Computed values

| compound | symmetry | system | theory | remark | result | expt. |
|---|---|---|---|---|---|---|
| AgTlO2 | R-3m, rhombohedral | - | SevenNet-0 (machine-learned potential) | - | Hill-averaged shear modulus G_H 15.51 GPa; VRH-averaged elastic modulus E 43.78 GPa; second-order elastic constant C11 104.6 GPa; second-order elastic constant C12 57.56 GPa; second-order elastic constant C13 61.99 GPa; second-order elastic constant C33 200.3 GPa | - |
| CaWSe4 | I41/a | - | evGW@r2SCAN | - | computed smallest direct gap 1.791 eV; median optical transition energy E_med 4.731 eV | - |
| cementite-type Cr3C | - | - | PET-OMat-S (machine-learned potential) | - | Hill-averaged shear modulus G_H 141.6 GPa; VRH-averaged elastic modulus E 361.8 GPa; Voigt-Reuss-Hill Poisson ratio ν_VRH 0.278; longitudinal wave velocity of the polycrystalline aggregate 8.003 km s⁻¹; aggregate shear-wave velocity V_S 4.439 km s⁻¹; Debye temperature derived from elastic moduli 690.1 K | - |
| ScNb2Al4 | I4/mmm, tetragonal | at the lattice parameters of LuNb2Al4 | HISS | - | DOS within ~0.2 eV of E_F 0.252 states/eV per atom | - |
| TiNb2Ga3 | Cmmm, orthorhombic | - | MACE-MPA-0 (machine-learned potential) | - | formation energy -0.36 eV/atom | - |
| WOBr2I2 | P1, triclinic | - | r2SCAN+rVV10 | - | electron effective mass m* 0.49 m_0 | - |
| Fe4Ni5 | I4/m, tetragonal | at 5 GPa | r²SCAN | - | net magnetic moment μ 1.62 μ_B/atom | - |
| K2LaNb5O15 | P4/mbm | -3.6% biaxial strain in the (001) plane, other dimensions held | PBEsol | without LO-TO splitting | maximum zone-center phonon frequency (no LO-TO splitting) 983 cm^-1 | - |
| perovskite potassium tantalate | - | P4mm symmetry prior to optimization | WC | - | total energy with respect to the Pm-3m structure 0.00 meV atom⁻¹; Voigt-Reuss-Hill Poisson ratio ν_VRH 0.238; longitudinal wave velocity of the polycrystalline aggregate 7.304 km s⁻¹; aggregate shear-wave velocity V_S 4.281 km s⁻¹; Debye temperature derived from elastic moduli 605.4 K | Poisson's ratio 0.27, Debye temperature 311 K (single crystal) |
| PtSCl2 | P-1 | +2.4% biaxial strain in the (100) plane | vdW-DF-C09 | - | V/N 21.5 Å^3/atom | - |
| Sc4P3S | Cmmm, orthorhombic | (100)-plane biaxial strain: +0.8% | r²SCAN | - | V/N 18.7 Å^3/atom | - |
| TaCoSn | P-62m | - | PBEsol | doubtful: the average over energy may be far from the value at the Fermi level itself, and can even change the other way | DOS within ~0.2 eV of E_F 0.721 states/eV per atom | - |